{"compound": "AlFeMnW", "space_group": "F-43m, no. 216", "method": "HSE06", "VRH shear modulus G [GPa]": 187.5, "aggregate Young's modulus Y (VRH) [GPa]": 458.1, "elastic stiffness c11 [GPa]": 510.2, "elastic stiffness c12 [GPa]": 156.4, "elastic stiffness c44 [GPa]": 194.9, "ν_VRH": 0.222}
{"compound": "Ag3LiGe2O6", "space_group": "P21, no. 4", "method": "PBEsol", "VRH shear modulus G [GPa]": 19.79, "aggregate Young's modulus Y (VRH) [GPa]": 54.80, "highest Γ-point phonon frequency of the simulation cell [cm-1]": 778.3, "ν_VRH": 0.384, "longitudinal wave velocity of the polycrystalline aggregate [km/s]": 4.207, "isotropic aggregate VS [km/s]": 1.823}
{"compound": "AgYTe2", "space_group": "P2/m, no. 10", "method": "PET-OMat-S+D3(BJ) (machine-learned potential)", "VRH shear modulus G [GPa]": 14.90, "aggregate Young's modulus Y (VRH) [GPa]": 39.60, "ν_VRH": 0.329, "longitudinal wave velocity of the polycrystalline aggregate [km/s]": 3.059, "isotropic aggregate VS [km/s]": 1.544, "θD from the mean sound velocity [K]": 165.8}
{"compound": "Li2InGaSe4", "space_group": "I-4", "method": "PET-OMat-S (machine-learned potential)", "VRH shear modulus G [GPa]": 16.22, "aggregate Young's modulus Y (VRH) [GPa]": 41.81, "elastic stiffness c11 [GPa]": 46.29, "elastic stiffness c12 [GPa]": 23.20, "elastic stiffness c13 [GPa]": 27.58, "elastic stiffness c33 [GPa]": 49.03}
{"compound": "BiCuTe", "space_group": "Pmn21, no. 31", "method": "SevenNet-0 (machine-learned potential)", "remark": "doubtful: it relaxed to a cell whose proportions differ from the given one's by over 8%", "VRH shear modulus G [GPa]": 8.69, "aggregate Young's modulus Y (VRH) [GPa]": 24.54, "ν_VRH": 0.412, "longitudinal wave velocity of the polycrystalline aggregate [km/s]": 2.593, "isotropic aggregate VS [km/s]": 1.002, "θD from the mean sound velocity [K]": 114.8}
{"compound": "Au2RhY", "space_group": "P4/mmm, no. 123", "method": "PET-OMAD-S (machine-learned potential)", "VRH shear modulus G [GPa]": 58.85, "aggregate Young's modulus Y (VRH) [GPa]": 155.8, "elastic stiffness c11 [GPa]": 212.6, "elastic stiffness c12 [GPa]": 103.3, "elastic stiffness c13 [GPa]": 121.8, "elastic stiffness c33 [GPa]": 206.2}
{"compound": "Mg4ZnSe5", "space_group": "I-4m2", "method": "SevenNet-l3i5 (machine-learned potential)", "VRH shear modulus G [GPa]": 18.08, "aggregate Young's modulus Y (VRH) [GPa]": 47.93, "elastic stiffness c11 [GPa]": 74.78, "elastic stiffness c12 [GPa]": 23.32, "elastic stiffness c13 [GPa]": 38.56, "elastic stiffness c33 [GPa]": 61.09}
{"compound": "K4H3Br", "space_group": "Pmmm, no. 47", "method": "PET-MAD-S 1.6 (machine-learned potential)", "VRH shear modulus G [GPa]": 10.03, "aggregate Young's modulus Y (VRH) [GPa]": 24.62, "highest Γ-point phonon frequency of the simulation cell [cm-1]": 658.5, "ν_VRH": 0.228, "longitudinal wave velocity of the polycrystalline aggregate [km/s]": 3.943, "isotropic aggregate VS [km/s]": 2.340}